{"formula": "an O vacancy near the interface of amorphous HfO2 on amorphous InGa3Zn2O8", "case": "6.3 Å into the amorphous InGa3Zn2O8 from interface 2, total charge +1, reaction: H in the O vacancy → the vacancy + H on a nearby anion", "xc": "HISS + transition-state theory with a kT/h prefactor", "remark": "one path at one site in one model; not checked against measurements", "log10 of the ZPE-corrected forward rate constant in s⁻¹ at 125 °C": -6.0, "log10 of the ZPE-corrected forward rate constant in s⁻¹ at 400 °C": 2.0, "zero-point-corrected log10 of the reverse reaction rate in s⁻¹ at 125 °C": -11.2, "zero-point-corrected log10 of the reverse reaction rate in s⁻¹ at 400 °C": -1.1}
{"formula": "reaction Al(C2H5)2(Cp)* → Al(C2H5)(Cp)* + C2H5* on Al/Ni-terminated NiAl(110)", "xc": "RPBE//rev-vdW-DF2", "remark": "the reactant is unbound in this method, so this means little", "reaction barrier measured from the adsorbed reactant [eV]": 0.04}
{"formula": "unsupported 8-cation-layer ZrO2 (011) slab cleaved from the monoclinic P21/c phase", "case": "with 3 HF taken up on each face per 38 Å² cell", "xc": "r2SCAN+rVV10", "remark": "not checked against measurements; sensitive to the arrangement of H; the k-mesh can miss a band edge", "ionization energy averaged over both surfaces [eV]": 7.93, "E_vac − E_CBM averaged over both faces [eV]": 3.49, "theoretical E_gap (counting any surface states) [eV]": 4.44}
{"formula": "gas-phase reaction [IrCl(CO)2]2 → 2 IrCl(CO)2", "xc": "r2SCAN-D4//PBE0-D3(BJ)", "remark": "not checked against measurements", "enthalpy change of dissociation at 298 K [kJ mol⁻¹]": 205.2}
{"formula": "SiO2 on Si(001) (model 2)", "case": "Si atom (bonded to 1 H at 1.65 Å, 1 O at 1.72 Å and 3 Si at 2.39 to 2.43 Å; bonded to the added H; 2.1 Å into the Si from the interface) at interstitial H (charge -1; 3.1 Å into the Si from the interface) in a stack", "xc": "PBEsol ΔSCF on HSE06 geometries", "remark": "atoms' shifts narrowly missed their lab check; one small model of the interface; the frozen core made Si's shifts 12% too large in test molecules", "Si 2p core-level shift relative to the mean binding energy inside defect-free Si [eV]": 0.24, "initial-state part of ΔEB(Si 2p) w.r.t. the mean EB of interior sites in the Si with the defect absent [eV]": 0.09, "ΔBE(Si 2p), final-state term, w.r.t. mean line inside defect-free Si [eV]": 0.15}
{"formula": "dysprosium-doped wurtzite AlN (8.33% of cation sites)", "case": "stress-free, one quasi-random Al44Dy4N48 cell", "xc": "DFT (LDA)", "remark": "the same calculation in r2SCAN+rVV10 missed its lab check", "electromechanical coupling coefficient k_t² [%]": 9.9}
{"formula": "initially bare Ge(100), with buckled dimers (p(2×2)), after adsorbing 3.1 H per nm²", "case": "reaction H(g) → H(surface), 1.28 nm² cell", "xc": "rev-vdW-DF2//r2SCAN+rVV10", "remark": "r2SCAN+rVV10 missed its lab check on metals", "mean energy of reaction for building up this coverage from zero [eV]": -2.84}
{"formula": "amorphous Al2O3 with 7.2 F per nm²", "case": "surface Al atom (bonded to 4 O and F, and to Cl of the adsorbate; 1.7 Å below the adsorbate-free surface's top heavy atom) beside intact adsorbed ZrCl4, coverage 0.90 per nm²", "xc": "r2SCAN ΔSCF on r2SCAN+rVV10 geometries", "remark": "its lab check passed, but had no case like this; one small patch, and a learned potential made the glass; the surface is metastable, as it has a lower form; a bond of the surface opens", "Al 2p3/2 BE shift from the substrate signal [eV]": 0.47, "initial-state contribution to the Al 2p3/2 core-level shift relative to the substrate peak [eV]": 0.55, "Al 2p3/2 XPS shift due to final-state effects, measured from the substrate's own peak [eV]": -0.08}
{"formula": "RhSi thermal ALD with sequential [RhCl(CO)2]2 and SiH3N(CH3)2 pulses on Si-terminated RhSi(011) (MnP-type cell with b < a < c)", "case": "doses: 10 Pa for 2 s then 100 Pa for 10 s, with 5 s purges", "xc": "a mean-field microkinetic model on r2SCAN+rVV10//rev-vdW-DF2 (worse than guessing on published processes)", "remark": "this model missed its lab check; growth from the precursor alone may be false; the model has no sink for the precursor's carbon, so any that stays limits growth; some by-products' volatility is assumed; saturation is unsure, as dense layers rebuild the surface; a dose's limit may be the assumed depth at some temperatures", "lower limit of the ALD temperature window (scanned from 50 to 400 °C) [°C]": 325}
{"formula": "Si(SiH3)3-H + H2O (aqueous Si–H cleavage, NH3-assisted, Si cluster model)", "case": "3 further explicit waters, etchant at 1 mol/L, associative path", "xc": "ωB97M-V/C-PCM//B3LYP-D4", "remark": "this method missed its lab check; the change with temperature is unreliable", "log10(k_Eyring/s⁻¹) per bond at 80 °C with 1 mol/L etchant": -5.7}
{"formula": "N on O's site in amorphous In-Ga-Zn oxide (In:Ga:Zn = 2:1:3)", "case": "at an O site originally bonded to Zn at 1.98 Å, Zn at 2.02 Å, In at 2.07 Å, In at 2.23 Å", "xc": "DFT (r2SCAN)", "remark": "a learned potential made the glass; not checked against measurements, and a related check on crystals missed; a single hole may be bound too weakly; one site in one model", "effective U of the defect [eV]": 0.43}
{"formula": "fluorinated m-HfO2(-111), F areal density 18.3 × 10¹⁴ cm⁻²", "case": "etch step *HfF4 + HCl(g) → *HfF4-Cl + H (on 1 O) (HCl splitting its H-Cl bond), at a site where one Hf atom starts bonded to O at 1.96, O at 1.98, O at 2.22, F at 2.01, F at 2.05, F at 2.14, F at 2.34 Å, 1.31 nm² cell", "xc": "r2SCAN+rVV10", "remark": "the surface is metastable, as it has a lower form", "new hafnium–chlorine bond length in the product [Å]": 2.46}
{"formula": "Mo substituting for one Ir atom 0.7 Å beneath the stepped Ir(211) surface", "xc": "BEEF-vdW on rescaled rev-vdW-DF2 geometries", "remark": "the same calculation in rev-vdW-DF2 missed its lab check on pure metals", "Mo-for-Ir substitution energy vs. solid molybdenum and iridium [eV]": -0.87, "segregation energy relative to the equivalent site 4.6 Å below the surface (negative if this site is favored) [eV]": 0.19}
{"formula": "gas-phase dissociation Ru(dmbd)(CO)2 → Ru(CO)2 + dmbd", "case": "dmbd: 2,3-dimethylbutadiene", "xc": "PBE0-D3(BJ)//ωB97X-D3(BJ)", "remark": "not checked against measurements", "ΔE_diss(0 K) [eV]": 2.80}
{"formula": "bare Au(111)", "case": "ordered monolayer of the alkyne C10H18 (R-C≡CH → RCC* + ½ H2, R = octyl), 3.92 molecules per nm², 2 per cell", "xc": "rev-vdW-DF2", "remark": "this kind of calculation missed its lab check; without the herringbone reconstruction", "z_max(molecules) − z_max(uncoated surface), excluding H atoms [Å]": 9.2}
{"formula": "hexagonal La2O3", "sg": "P-3m1", "case": "vacancy of O, charge +1, spin 1/2, on the O site with 6 La at a mean 2.73 Å, about D3d symmetry", "xc": "r2SCAN on HSE06 geometries", "integrated spin density summed over all La sites [electrons]": 0.74, "integrated spin density summed over all O sites [electrons]": 0.26}
{"formula": "Mg-Ta co-doped wurtzite AlN with 25% Mg and 12.5% Ta on the cation sites", "case": "(0001) film at +3% biaxial strain, one quasi-random Al30Mg12Ta6N48 cell, lowest unconstrained path found for polarization reversal in 48 formula units", "xc": "r2SCAN+rVV10", "V/N_cation at the transition state [Å3]": 22.87, "c/a ratio at the transition state": 1.451, "theoretical E_gap (at the transition state) [eV]": 2.18}
{"formula": "the gas-phase dissociative electron attachment e⁻ + B(CH2tBu)Cl2 → BCl2⁻ + CH2tBu", "xc": "B2GP-PLYP-D3(BJ)//ωB97X-D3(BJ)", "remark": "not checked against measurements", "thermochemical reaction threshold ΔE(0 K) [eV]": 3.11}
{"formula": "solid Ga(C11H22N3Si2)(Me)2 (C11H22N3Si2 has SMILES C[Si](C)(C)[N-]c1cccc(N[Si](C)(C)C)n1)", "case": "molecular crystal, space group P21/c, 4 formula units per primitive cell, hypothetical packing copied from the Al analogue", "xc": "r2SCAN-D4//rev-vdW-DF2", "remark": "the same calculation in rev-vdW-DF2 missed its lab check on differences between like compounds", "vibrationless sublimation energy Δ_subE at 0 K [kJ mol⁻¹]": 110.5, "approximate solid-to-gas enthalpy change at 298 K (static energy change − 2RT) [kJ mol⁻¹]": 105.5, "D4 dispersion correction to the static sublimation energy [kJ mol⁻¹]": 76.2}
{"formula": "Mo(110) surface with a 1/2 ML (2×1) oxygen overlayer in threefold sites", "case": "surface Mo atom (bonded to O and 10 Mo, and to C of the adsorbate; 1.1 Å below the adsorbate-free surface's top heavy atom) beside intact adsorbed benzaldehyde, coverage 0.89 per nm²", "xc": "r2SCAN ΔSCF on r2SCAN+rVV10 geometries", "remark": "its lab check passed, but had no case like this", "molybdenum 3d5/2 electron binding energy below the Fermi level after calibration against a single experimental peak [eV]": 227.87, "Mo 3d5/2 BE shift from the substrate signal [eV]": -0.03, "initial-state contribution to the Mo 3d5/2 core-level shift relative to the substrate peak [eV]": 0.08, "Mo 3d5/2 XPS shift due to final-state effects, measured from the substrate's own peak [eV]": -0.11}
{"formula": "bare Ru(0001) surface", "case": "In atom (in C2H6In; bonded to 2 C, and to 3 Ru of the surface) of the adsorbed product of the step InMe3 → InMe2* + Me*, coverage 0.99 per nm²", "xc": "PBEsol ΔSCF on r2SCAN+rVV10 geometries", "remark": "not checked against measurements; the product may have lower forms", "core-level In 3d5/2 binding-energy shift (relative to In bonded to 3 C in gaseous InMe3, after adding the adsorbate-free surface's work function) [eV]": -1.87}
{"formula": "wurtzite AlN", "case": "vacancy–O defect pair (Va(N)–O(N)), charge -1, spin 1/2, about Cs symmetry, nucleus: Al with 2 N at 2.01 to 2.02 Å and 1 Al at 2.61 Å, with the most spin", "xc": "hybrid DFT (HSE06)", "remark": "the isotropic part lacks core polarization", "aluminum-27 A-tensor principal value closest to zero [MHz]": -12.5, "²⁷Al principal hyperfine constant Aii (middle in magnitude) [MHz]": -22.8, "principal ²⁷Al hyperfine coupling of largest magnitude [MHz]": 33.9}
{"formula": "a Si dangling bond (backed by two Si and one O) near the interface of ZrO2/SiO2 on Si(001)", "case": "0.6 Å into the Si from interface 1, the upper (001) face of Si against SiO2", "xc": "hybrid DFT (HSE06)", "remark": "one site in one model; one charge is only metastable; this method failed its lab check", "Et − Ev (0/-1), Si [eV]": 1.35, "(0/-1) charge transition level below the CBM of Si [eV]": -0.22, "(0/-1) charge transition level above the VBM of amorphous SiO2 [eV]": 5.31, "trap depth below the conduction band of amorphous SiO2, 0/-1 transition [eV]": 2.16, "(0/-1) charge transition level above the VBM of amorphous ZrO2 [eV]": 4.44, "trap depth below the conduction band of amorphous ZrO2, 0/-1 transition [eV]": 0.62}
{"formula": "gas-phase dissociative ionization e⁻ + AlMe2(tBu) → AlMe(tBu)⁺ + CH3 + 2 e⁻", "xc": "ωB97M-V//ωB97X-D3(BJ)", "remark": "not checked against measurements", "thermochemical reaction threshold ΔE(0 K) [eV]": 9.48}
{"formula": "α-quartz SiO2", "sg": "P3221", "case": "B on Si's site next to C on O's site, charge -1, spin 1, about C1 symmetry, nucleus: O with 2 Si at 1.60 to 1.64 Å, 2.84 Å from the atom with the most spin", "xc": "r2SCAN on HSE06 geometries", "remark": "in a test radical the isotropic part was over 25% off the all-electron value", "a_iso(¹⁷O) [MHz]": -4.17, "axial component of the ¹⁷O hyperfine tensor, (A∥ − A_iso)/2 [MHz]": -2.29}
{"formula": "the gas-phase dissociation GaCl(AsH3) → Ga(AsH3) + Cl", "xc": "B2GP-PLYP-D3(BJ)//ωB97X-D3(BJ)", "remark": "not checked against measurements", "ΔE_diss(0 K) [eV]": 4.69}
{"formula": "gas-phase dissociation Mo(PhEt)(CO) → Mo(CO) + PhEt", "case": "PhEt: ethylbenzene", "xc": "ωB97M-V//ωB97X-D3(BJ)", "remark": "not checked against measurements", "ΔE_diss(0 K) [eV]": 2.80}
{"formula": "H2S on H-terminated Si(110), all top-layer Si dangling bonds capped by H", "case": "coverage 0.80 per nm², intact", "xc": "RPBE-D3//r2SCAN+rVV10", "remark": "not checked against measurements", "binding energy to the surface (negative if bound) [eV]": -0.16}
{"formula": "reactant complex for MoOF4(g) + SiH(OSiH3)3(g) → MoO(Si(OSiH3)3)F3(g) + HF(g)", "case": "singlet; second reactant: a molecular model of a hydride; surface modeled: silica", "xc": "ωB97X-D3(BJ)", "interatomic distance R(Mo-F) for the bond cleaved during the reaction [Å]": 1.84, "bond order (Mayer) of the Mo–F bond broken on going from reactants to products": 0.93, "interatomic distance R(H-Si) for the bond cleaved during the reaction [Å]": 1.46, "bond order (Mayer) of the H–Si bond broken on going from reactants to products": 0.99, "Mo-Si bond distance (bond that forms during the reaction) [Å]": 3.52, "molybdenum-silicon bond order from Mayer analysis for the bond that the reaction forms": 0.00}
{"formula": "the gas-phase reaction [GaF3]2 → 2 GaF3", "xc": "a collision-limit estimate on ωB97M(2)//PBE0-D3(BJ)", "remark": "not checked against measurements", "log10 of the upper limit to the high-pressure-limit rate constant (s⁻¹) at 200 °C": -0.3, "log10 of the upper limit to the high-pressure-limit rate constant (s⁻¹) at 300 °C": 2.9, "log10 of the upper limit to the high-pressure-limit rate constant (s⁻¹) at 400 °C": 5.2}
{"formula": "the gas-phase dissociation WO2I⁻ → WOI⁻ + O", "xc": "ωB97M-V//ωB97X-D3(BJ)", "remark": "not checked against measurements; spin-contaminated; a ground state's spin is unsure", "ΔE of dissociation at 0 K [eV]": 7.61}
{"formula": "attack of H3PO4(aq) that breaks the Si–N bond of Si(NHSiH3)3-NH2 (a cluster representing silicon nitride)", "case": "3 further explicit waters, etchant at 1 mol/L, associative path", "xc": "ωB97M-V/SMD//B3LYP-D4", "remark": "this method missed its lab check", "electronic energy of the pre-reaction complex with respect to the separated reactants [kJ mol⁻¹]": -75.4, "Eel(TS1, Si-O formation) − Eel(separated reactants) [kJ mol⁻¹]": -58.8, "electronic energy of adduct IM1 with respect to the separated reactants [kJ mol⁻¹]": -105.4, "electronic energy of TS2 (H transfer) relative to the separated reactants [kJ mol⁻¹]": -92.8, "electronic energy of the second reaction intermediate (adduct) measured from the reactants at infinite separation [kJ mol⁻¹]": -115.7, "electronic energy of the third transition state (Si–N bond breaking) with respect to the separated reactants [kJ mol⁻¹]": -82.5}